Computed values

r2SCAN gives near-interfacial V_O in an amorphous Al$_2$O$_3$/InGaZnO$_4$ bilayer, both layers amorphous (2.4 Å from interface 1 in a-InGaZnO$_4$, coordinated by 2 Ga and 1 Zn) (remark: one site in one model; a metastable level in HSE06; the glass itself may hold the carrier; the same calculation in HSE06 missed its lab check) a (+1/0) charge transition level above the a-InGaZnO$_4$ VBM of 1.46 eV. ωB97M-V/C-PCM//B3LYP-D4 predicts that the aqueous cleavage of the Si-O bond of C8H24O4Si4 (SMILES C[Si]1(C)O[Si](C)(C)O[Si:1](C)(C)[O:2][Si](C)(C)O1, between its mapped atoms) by OH⁻ (microsolvated by 3 extra waters, 1 mol/L etchant, associative route) (remark: this method missed its lab check; the change with temperature is unreliable) has a log10 of the Eyring rate constant per bond (s⁻¹) at 80 °C and 1 M etchant of -1.9. r2SCAN ΔSCF on HSE06 geometries gives an O atom (bonded to 2 Si at 1.61 to 1.65 Å with an angle of 135°; 3.3 Å from the defect's centre; 0.5 Å into the amorphous SiO2 from the interface) at a Si dangling bond (backed by three Si, a centre of the Pb family) (charge 0; spin moment 1 μB; 1.0 Å into the Si from the interface) in a stack of SiO$_2$/Si(110) interface (remark: atoms' shifts narrowly missed their lab check; one small model of the interface; the mean of any spin-split line) a change in the same atom's O 1s binding energy on introducing the defect of -0.01 eV. harmonic transition-state theory on optB88-vdW//rev-vdW-DF2 gives splitting of chemisorbed SiF$_3$I into adsorbed SiF$_3$ and an iodine adatom on Si-terminated CoSi$_2$(111) (remark: the same calculation in rev-vdW-DF2 missed its lab check on barriers) a base-10 logarithm of the forward reaction rate constant in s⁻¹ at 200 °C of 6.7, a base-10 logarithm of the forward reaction rate constant in s⁻¹ at 300 °C of 7.7, a base-10 logarithm of the forward reaction rate constant in s⁻¹ at 400 °C of 8.4, a log10 of the reverse reaction rate per site in s⁻¹ at unit coverages and 300 °C of -3.0 and a log10 of the reactive sticking coefficient at 300 °C of -5.2. B2GP-PLYP-D3(BJ)//ωB97X-D3(BJ) gives the gas-phase dissociative ionization e⁻ + Al(MeCp)Me2 → Al(MeCp)Me + CH3⁺ + 2 e⁻ (remark: not checked against measurements) a thermochemical threshold at 0 K of 13.01 eV. rev-vdW-DF2 gives the band of the bend of OH bonded to three Zn (the lower in wavenumber of 2 such; one mode per cell) at the reacting site before the step O-H* + SiMe3(NMe2) → O-SiMe3* + HNMe2 on ZnO(0001) (wurtzite, hydroxylated, bridging OH 5.6/nm²) (cell area 1.1 nm²) (remark: such values missed their lab check in r2SCAN+rVV10; the slab has an unscreened polarization field; less sure, as it couples to atoms that were held) a harmonic wavenumber of 432 cm⁻¹. optB88-vdW//r2SCAN+rVV10 gives the reaction O-H* + MoF6 → O-MoF5* + HF at a full inhibitor layer of butylphosphonic acid (bound by BuPO3H2 + OH* → PC4H10O3* + H2O; 3.4 per nm²) on a-SiO$_2$ with an OH site density of 4.1 sites/nm² (1.45 nm² supercell) (remark: not checked against measurements; one patch of a glass that a learned potential made; the slab has a lower form) a transition-state energy relative to the separated reactants of 1.81 eV, a reaction barrier from the adsorbed state of 2.72 eV, an adsorbed-product state energy with respect to the isolated reactants of 1.26 eV and an E(separated products) − E(separated reactants) of 1.24 eV. optB88-vdW//rev-vdW-DF2 predicts that the reaction CH3NCH* → CH3N* + CH* on Si-terminated TiSi(210) (axes b < c < a) (remark: not checked against measurements) has a reaction energy at infinite separation of the adsorbed species of -0.85 eV. PBEsol on r2SCAN geometries gives Cu on Os's site in Os [P63/mmc] (remark: not checked against measurements) a dissolution energy of Cu, referenced to bulk Cu of 1.42 eV. r2SCAN on HSE06 geometries gives Au$_{i}$ in monoclinic HfO$_2$ [P2$_1$/c, No. 14] (charge 0, spin 1/2, about C1 symmetry, nucleus: O with 4 Hf at 2.06 to 2.46 Å and 1 Au at 2.35 Å, 2.35 Å from the atom with the most spin) (remark: this charge is never the stable one; in a test radical the isotropic part was over 25% off the all-electron value) a ¹⁷O A$_{iso}$ of -63.3 MHz and a uniaxial hyperfine constant b of the oxygen-17 nucleus (A∥ = a + 2b) of -12.1 MHz. r2SCAN (VASP) gives Ga on Ge's site at the intrinsic stacking fault on (111) in Ge [Fd-3m] (charge 0, with its carrier, as in a heavily doped crystal) a Q$_{Bader}$(Ga), site nearest the fault plane of 0.3 e, a minimum Ga–Ge separation for the site nearest the fault plane of 2.439 Å, an off-center displacement of Ga at the site closest to the fault plane of 0.01 Å, a QTAIM charge of Ga at a site remote from the fault of 0.3 e, a minimum Ga–Ge distance far from the fault plane of 2.430 Å and an off-center displacement of Ga far from the fault of 0.00 Å. ωB97X-D3(BJ) predicts that gaseous AsF2 (name: arsenic difluoride) has a zero-point energy E$_{ZP}$ of 0.105 eV. PBEsol predicts that Cl substituting for Al at the coincidence interface of Al-terminated θ-CuAl2(001) with TiN(001) (one impurity atom per 0.72 nm², near-coincidence match of 1:4 surface cells, in-plane rotation 0°, misfit accommodated by straining TiN 0.3% and 0.3%) (remark: the same calculation in r2SCAN missed its lab check; an idealized interface, with no sites tried inside the TiN) has an effect of solute on work of separation, per solute atom, Rice-Wang (positive = cohesion-enhancing, negative = embrittling), TiN-side fracture surface carrying the solute of -1.89 eV. RPBE predicts that the (10$\bar{1}$3) twin boundary in TaN of WC structure type (remark: not checked against measurements) has a separation work of 3.50 J/m². binary-encounter-Bethe (BEB) theory on Hartree-Fock orbitals with an ωB97M-V threshold gives gaseous ZrF(NMe2) (name: (dimethylamido)fluorozirconium) (remark: not checked against measurements; Hartree-Fock's electronic state may differ from DFT's; a ground state's spin is unsure) a total electron ionization (EI) cross-section maximum of 13.4 Å² and an electron energy at the ionization cross section maximum of 76 eV. PBEsol ΔSCF on r2SCAN geometries predicts that Pt on Ga's site in InGaZnO4 [P2/m] (Ga and Zn ordered in rows, charge -1, atom: Zn with 5 O at 1.89 to 2.45 Å, 3.7 Å from the defect) (remark: such values missed their lab check, which had only other elements) has a Zn 2p core-level binding energy shift from the defect-free crystal of -0.57 eV.